Simulation summary

| Formula | Symmetry | Case | Functional | Remark | Result | expt. |
|---|---|---|---|---|---|---|
| (11-20)-oriented intermetallic FePtNi2 surface | No. 187 | 3.9 Å thick film | GGA-PBE | - | magnetization M 1.21 μ_B/atom | - |
| Ga4TeSeS2 | No. 8 | - | MACE-MPA-0+D3(BJ) (machine-learned potential) | without LO-TO splitting | highest optical phonon frequency at Γ 303 1/cm | - |
| La2NP | No. 166 | Ca_{La}, 1-in-14 replacement | LDA | doubtful: it includes the strain energy of another functional's geometry | ΔE_sub 1.21 eV | - |
| W3S4Se2 | No. 8 | - | LDA | doubtful: it includes the strain energy of another functional's geometry | ΔE_f -0.87 eV atom⁻¹ | - |
| WMoGe2Si2 | P4mm | - | GGA-PBEsol | - | ΔE_f -0.31 eV atom⁻¹ | - |
| cobalt platinum silicide CoPtSi2 | No. 26 | In_{Si} (next to 4 Co, 2 Pt and 2 Si), 25% In doping | GGA-PBE | - | unit-cell parameter a 3.448 angstrom; unit-cell parameter b 6.139 angstrom; length of lattice vector c 5.547 angstrom; mean dopant-site bond length (CN = 8) 2.683 angstrom; per-atom volume change ΔV/V_0 8.994 % | - |
| magnesium cadmium oxide MgCdO2 | No. 123 | (110) slab, 6.9 Å thick film | HSE06@PBE | - | computed direct band gap 3.310 eV | - |
| wurtzite aluminum phosphide | - | Te_{P}, 6.25% Te doping | r²SCAN | - | unit-cell parameter a 3.896 angstrom; length of lattice vector c 6.387 angstrom; mean dopant-site bond length (CN = 4) 2.675 angstrom; per-atom volume change ΔV/V_0 2.096 % | - |
| MoSTe | No. 8 | - | PBE0@PBE | - | computed VBM–CBM gap 1.73 eV | - |
| zirconium tin telluride ZrSnTe4 | No. 156 | neutral V_{Te} (site 1 of 4), 24-atom cell, chemical potentials of the pure elements | SevenNet-0 (machine-learned potential) | doubtful: it includes the strain energy of another functional's geometry | energy of formation 2.11 eV | - |
| ScGeSbTe4 | No. 160 | - | rev-vdW-DF2 | - | ΔE_f -0.31 eV atom⁻¹ | - |
| Na2PS3 | No. 12 | neutral P_{i}, 36-atom cell, chemical potentials of the pure elements | PBE+D3 | doubtful: it includes the strain energy of another functional's geometry | energy of formation 3.23 eV | - |
| Ag2ZnSiSO3 | No. 7 | - | MACE-MPA-0+D3(BJ) (machine-learned potential) | - | ΔE_f -1.31 eV atom⁻¹ | - |
| BiSbTe3 | No. 160 | isolated sheet, 2-layer stack | r²SCAN+rVV10 | doubtful | CBM depth below vacuum 4.40 eV | - |
| HfSeTe | P3m1 | Br substituting for Se, 1 in 9 | GGA-PBEsol | - | density of electronic states g(E) within roughly 0.4 eV on either side of the Fermi level 0.260 states/eV per atom | - |
| vanadium tantalum carbide VTaC2 | No. 166 | - | rVV10 | - | density of electronic states g(E) within roughly 0.4 eV on either side of the Fermi level 0.435 states/eV per atom | - |
| rhodium iridium oxide Rh3IrO8 | No. 12 | neutral V_{O} (site 3 of 3), 24-atom cell, chemical potentials of the pure elements | GGA-PBE | - | energy of formation 2.61 eV | - |
| intermetallic La2Pd4Ga3Al3 | No. 191 | - | GGA-PBEsol | - | ΔE_f -0.82 eV atom⁻¹ | - |
| 2H-tantalum disulfide | No. 194 | isolated sheet, thickness 1 layer | optB88-vdW | - | density of electronic states g(E) within roughly 0.2 eV on either side of the Fermi level 0.770 states/eV per atom | - |
| barium zirconium tin oxide Ba2ZrSnO6 | No. 123 | - | revPBE | - | V/N 15.1 Å³ per atom | - |
| MgSi | P-1 | (010) surface, 11.5 Å film | RPBE | - | density of electronic states g(E) within roughly 0.2 eV on either side of the Fermi level 0.242 states/eV per atom | - |
| sodium silver cobalt oxide NaAgCo2O4 | No. 12 | - | r²SCAN | - | computed VBM–CBM gap 1.30 eV | - |
| SnSi9 | Cm | neutral Sn-on-Si antisite (site 1 of 9), 30-atom cell | GFN1-xTB (tight binding) | - | computed occupied-unoccupied gap 0.118 eV | - |
| GeSi9 | No. 8 | In_{Si} (site 3 of 9), 1-in-27 replacement | SevenNet-0 (machine-learned potential) | - | ΔE_sub 0.56 eV | - |
| cobalt tantalum niobium oxide CoTaNbO6 | No. 8 | - | GGA-PBE | - | largest atomic spin magnetic moment 2.721 μB | - |
| (110)-oriented intermetallic TiRu2Cu surface | No. 123 | 8.7 Å thick film | GGA-PBEsol | - | mean distance to the closest neighbouring atom 2.519 angstrom; z_max − z_min of the slab's atomic positions 7.220 angstrom; minimum distance between any two atoms 2.493 angstrom | - |
| hafnium titanium carbide Hf2TiC3 | No. 164 | (10-10) slab, 5.5 Å thick film | PET-OMat-S (machine-learned potential) | - | surface formation energy 3.37 J/m² | - |
| WHfMo2S5Se3 | No. 6 | - | PBE+D3(BJ) | - | ΔE_f -0.93 eV atom⁻¹ | - |
| (001)-oriented TiGeSi surface | No. 15 | 10.8 Å thick film | PW91 | doubtful: it includes the strain energy of another functional's geometry | surface formation energy 1.59 J/m² | - |
| calcium chloride (CaCl2) | No. 225 | neutral V_{Cl}, 24-atom supercell | r²SCAN | - | net spin magnetic moment per cell 1 μB; largest atomic spin magnetic moment 0.037 μB | - |
| (11-20)-oriented omega-titanium surface | - | 9.0 Å thick film | GGA-PBE | doubtful: it includes the strain energy of another functional's geometry | surface formation energy 2.21 J/m² | Ti (phase not stated): mean surface energy = 1.7 J/m² (high temperature, printed temperature unit doubtful) |
| Cu2BrI | No. 156 | - | LDA | - | V/N 23.8 Å³ per atom | - |